{"compound": "cubic indium(III) phosphide", "space_group": "No. 216", "system": "P_i, charge 0, spin 1/2, about Cs symmetry, nucleus: P with 1 P at 2.13 Å and 3 In at 2.52 to 2.62 Å, 2.13 Å from the atom with the most spin", "method": "r²SCAN on HSE06 geometries", "Voronoi spin population of the atom [electrons]": 0.196}
{"compound": "diamond cubic elemental silicon", "system": "B_Si-C_i complex, charge 0, spin 1/2, about C2v symmetry, nucleus: Si with 4 Si at 2.34 to 2.36 Å, 4.55 Å from the atom with the most spin, mean of 4 alike", "method": "DD-PBE0 on HSE06 geometries", "Voronoi spin population of the atom [electrons]": 0.013}
{"compound": "ferroelectric orthorhombic hafnium dioxide", "system": "O_i, charge -1, spin 1/2, about C1 symmetry, nucleus: Hf with 8 O at 2.05 to 2.32 Å, 4.31 Å from the atom with the most spin", "method": "PBEsol on HSE06 geometries", "remark": "this charge is never the stable one; the electron may be partly the host's own", "Voronoi spin population of the atom [electrons]": 0.022}
{"compound": "4H-carborundum", "space_group": "No. 186", "system": "N_i-N_i complex, 4H polytype, charge -1, spin 1/2, about C1 symmetry, nucleus: C with 4 Si at 1.82 to 1.94 Å, 2.36 Å from the atom with the most spin", "method": "r²SCAN on HSE06 geometries", "remark": "this charge is never the stable one", "Voronoi spin population of the atom [electrons]": 0.063}
{"compound": "cubic yttrium(III) oxide", "space_group": "No. 206", "system": "V_Y, charge 0, spin 1/2, on the Y site with 6 O at a mean 2.28 Å, about C2 symmetry, nucleus: Y with 6 O at 2.19 to 2.61 Å, 2.61 Å from the atom with the most spin, mean of 2 alike", "method": "r²SCAN on HSE06 geometries", "Voronoi spin population of the atom [electrons]": -0.001}
{"compound": "wurtzite aluminium nitride", "system": "V_N, charge -2, spin 1/2, about Cs symmetry, nucleus: Al with 3 N at 1.95 to 1.96 Å, 2.69 Å from the atom with the most spin, mean of 2 alike", "method": "HSE06", "Voronoi spin population of the atom [electrons]": 0.169, "site-projected net spin of s character (PAW sphere) [electrons]": 0.034, "atomic p spin population ρp (PAW sphere) [electrons]": 0.037, "atomic d spin population ρd (PAW sphere) [electrons]": 0.006}
{"compound": "diamond-cubic germanium", "space_group": "No. 227", "system": "V_Ge-V_Ge complex, at the measured lattice, charge -2, spin 1, about C2h symmetry, nucleus: Ge with 4 Ge at 2.45 to 2.46 Å, 6.71 Å from the atom with the most spin, mean of 2 alike", "method": "HSE06", "remark": "the ground state is unsure; probably depends on the cell's size", "Voronoi spin population of the atom [electrons]": 0.013, "site-projected net spin of s character (PAW sphere) [electrons]": 0.003, "atomic p spin population ρp (PAW sphere) [electrons]": 0.005}
{"compound": "beta-trisilicon tetranitride", "system": "H_i-O_i complex, charge 0, spin 1/2, about C1 symmetry, nucleus: Si with 4 N at 1.71 to 1.75 Å, 2.94 Å from the atom with the most spin", "method": "DD-PBE0 on HSE06 geometries", "remark": "this charge is never the stable one", "Voronoi spin population of the atom [electrons]": 0.002}